[r2SCAN+rVV10] NaSr3Sb2H [Immm]: average Bader volume of Na = 9.9 Å^3, average Bader volume of Sr = 21.6 Å^3, average Bader volume of Sb = 57.7 Å^3, average Bader volume of H = 14.6 Å^3
[r2SCAN] fergusonite NdNbO4: incompressibility = 125 GPa
[r2SCAN] Hf3Pt5 [P4/mmm]: Drude plasma frequency = 4.71 eV, Fermi-surface rms average of v_F = 6.24 ×10⁵ m/s, bulk resistivity × electron mean free path = 14.3 ×10⁻¹⁶ Ω m², smallest principal plasma frequency = 3.78 eV, Drude plasma energy (maximum over directions) = 5.11 eV, product of resistivity and electron mean free path along the most favourable axis = 11.9 ×10⁻¹⁶ Ω m²
[r2SCAN] Co2Si [Pbcm]: electric field gradient V_zz at Si = -3.40 ×10²¹ V/m², EFG asymmetry (Si) = 0.17
[r2SCAN+rVV10] Fr5Rb3H8 [R-3m]: calculated direct gap E_g^dir = 2.23 eV, calculated electronic band gap E_g with SOC included = 2.16 eV, calculated lowest direct bandgap including spin-orbit interaction = 2.16 eV
[r2SCAN] Ba4Cu3Ag [Pmm2]: L* value = 78, redness (a*) = 2, yellowness (b*) = 12, CIE 1976 a,b chroma = 12
[r2SCAN+rVV10 shifted to the HSE06 gap] Rb2NiPt2Se4 [Fmmm]: static refractive index n(0) = 2.61, high-frequency relative permittivity = 6.82, refractive index n (λ = 589 nm) = 2.88, long-wavelength refractive-index anisotropy = 0.076, optical birefringence at 589 nm = 0.129, direct-transition absorption onset at α = 1 × 10⁴ cm⁻¹ = 1.73 eV
[r2SCAN] La2SnO5 [Pnma]: number of electrons in occupied 5d states per La atom = 1.1, occupied La 5d band center relative to the valence band maximum = -1.83 eV, number of electrons in occupied 4f states per La atom = 0.2, occupied La 4f band center relative to the valence band maximum = -0.86 eV, number of electrons in occupied 5s states per Sn atom = 0.7, occupied Sn 5s band center relative to the valence band maximum = -5.83 eV
[r2SCAN] TaCrSi [Pnma]: Drude plasma frequency = 1.47 eV, Fermi-surface rms average of v_F = 2.37 ×10⁵ m/s, bulk resistivity × electron mean free path = 56.9 ×10⁻¹⁶ Ω m², smallest principal plasma frequency = 1.39 eV, Drude plasma energy (maximum over directions) = 1.59 eV, product of resistivity and electron mean free path along the most favourable axis = 51.7 ×10⁻¹⁶ Ω m²
[r2SCAN] TaNi9Ga2 [P4/mmm]: volume per atom = 11 Å3/atom
[r2SCAN+rVV10] BaSbO2I [Cmcm]: number of electrons in occupied 5p states per Ba atom = 5.9, occupied Ba 5p band center relative to the valence band maximum = -11.68 eV, number of electrons in occupied 5s states per Sb atom = 1.5, occupied Sb 5s band center relative to the valence band maximum = -6.51 eV, number of electrons in occupied 5p states per Sb atom = 1.6, occupied Sb 5p band center relative to the valence band maximum = -3.62 eV
[r2SCAN+rVV10] K2Ag2UTe4 [C2/m]: E_f = -0.9 eV per atom
[r2SCAN+U] Mg3Fe2O5 [P-1]: elastic constant C11 = 277 GPa, elastic constant C12 = 123 GPa, elastic constant C13 = 154 GPa, elastic constant C22 = 283 GPa, elastic constant C23 = 82.5 GPa, elastic constant C33 = 272 GPa
[r2SCAN+rVV10] beta-Cu2HgI4 [I-42m]: absolute value of the nuclear quadrupole coupling constant of iodine = 505 MHz, I NQR frequency ν_NQR (highest line) = 135 MHz
[r2SCAN] NbCo8 [I4/mmm]: E_f = 0.1 eV per atom
[r2SCAN+rVV10] RbLaIn2Br6 [R3]: shortest La–Br bond length = 2.93 angstrom, shortest In–Br bond length = 3.14 angstrom, shortest Rb–Br bond length = 3.30 angstrom